Simulation summary

Sr<sub>3</sub>WO<sub>6</sub> (strontium tungsten oxide) in I4<sub>1</sub>, no spin | r2SCAN+U | density 6.27 g/cm³
Bi6 O12 Se1 in R-3 | r²SCAN | density 8.81 g/cm³ | energy above competing phases 103 meV/atom | cohesive energy 3.77 eV/atom
ReAlSi in P4/nmm | r²SCAN | density 9.89 g/cm³ | energy above competing phases -126 meV/atom | cohesive energy 5.79 eV/atom
β-PdBi<sub>2</sub> | r²SCAN | density 11.50 g/cm³ | energy above competing phases 63 meV/atom | cohesive energy 3.04 eV/atom | states at Fermi level 0.43 per eV per atom; vs experiment: density 11.87 g/cm³ (β, X-ray density)
Be2 Pd1 S1 Se2 in P-4m2 | r²SCAN | density 4.91 g/cm³ | energy above competing phases 37 meV/atom | cohesive energy 4.10 eV/atom
Sb4 Si1 Sr2 in I-42d | r²SCAN | density 4.84 g/cm³ | energy above competing phases 133 meV/atom | cohesive energy 3.19 eV/atom
Zr-Cu-Au compound Zr<sub>3</sub>CuAu<sub>5</sub> in I4mm | r²SCAN | density 13.36 g/cm³ | energy above competing phases 36 meV/atom | cohesive energy 4.78 eV/atom | states at Fermi level 0.33 per eV per atom
Pb3Cd2O8 in P4332 | r²SCAN | density 7.99 g/cm³ | energy above competing phases 50 meV/atom | cohesive energy 3.60 eV/atom